Task: estimate the r²SCAN+D3(BJ) result for a neutral Ti interstitial in BaTiAs2O8 (P-3) (36-atom cell, from the pure elements).
Answer: formation energy -2.41 eV

Q: What does r2SCAN give for the (110) surface of WRh3Al2 (P4/mmm) (12.1 Å film)?
A: The E_surf is 2.41 J/m2.

Q: What does HSE06 give for the point defect Al_i (q = 0) in trigonal Sc3ZnAl3Ge2 (P31m) (27 atoms per supercell)?
A: The electronic DOS in a window of about ±0.4 eV centered on the Fermi energy is 0.353 states/eV per atom.

In experiments on NpI3 (orthorhombic, Cmcm), the formation enthalpy is -499 kJ/mol (298 K).
Q: What does r2SCAN give for hexagonal NpI3 (neptunium triiodide) (P6_3/m) (remark: not the ground state)?
A: The E_f is -1.57 eV/atom.

Task: estimate the PBEsol result for a monoclinic HgPb2Br4(001) slab (C2/m) (14.4 Å thick).
Answer: VBM depth below vacuum 6.34 eV

Q: What does r²SCAN+rVV10 give for a neutral Xe interstitial in Cu2InAlSSe3 (P1) (40-atom cell, from the pure elements) (remark: doubtful: it includes the strain energy of another functional's geometry)?
A: The formation energy is 4.43 eV.

Q: What does HSE06 give for a hexagonal Ta2MoCrN4(11-20) slab (P-6m2) (5.7 Å thick)?
A: The magnetic moment is 0.48 μB per atom.

Q: What does MS0 give for the (010) surface of Ag2SnSe3 (Fdd2) (12.8 Å film)?
A: The conduction band minimum below the vacuum level is 4.79 eV.

Q: What does PBEsol give for the (110) surface of Hf5CN4 (C2/m) (12.1 Å film)?
A: The calculated Eg is 0.00 eV.

Q: What does MACE-MPA-0 (machine-learned potential) give for AgAu5O4 (C2/m)?
A: The polycrystalline shear wave velocity is 1.164 km s⁻¹ and the Debye characteristic temperature from elastic data is 150.9 K.

Q: What does MS1 give for the point defect O_i (q = 0) in rhombohedral Cu2Cr3SbSe8 (R-3m) (28-atom host supercell, chemical potentials taken from the elemental phases) (remark: doubtful: it includes the strain energy of another functional's geometry)?
A: The formation energy is -0.13 eV.

Task: estimate the r²SCAN+SOC result for a tetragonal HfTi2Zn3(110) slab (P4/mmm) (8.9 Å thick).
Answer: work function φ 4.20 eV